DFT results

Formula	System	Method	Remark	Integrated IR absorption intensity per cell, polarised along the surface normal [km/mol]
Si(001)-2×1 with all other surface sites capped by H	band of the scissor of BH2 bonded to two Si (one mode per cell) at the reacting site after the step B2H6(g) → BH3* + BH3(g) (at the two atoms of one dimer (bare Si and bare Si)), 2.4 nm² cell	DFT-PBEsol	not checked against measurements; the product may have lower forms	6.8
OH-terminated amorphous SiO2 (4.1 OH nm⁻²)	band of the antisymmetric C-H stretch of CH3 bonded to O (4 modes per cell) at the reacting site after the step O-H* + Si(nPr)(OMe)3 → O-Si(nPr)(OMe)2* + MeOH, 1.5 nm² cell	DFT-PBEsol	not checked against measurements; one small patch, and a learned potential made the glass; the product may have lower forms	12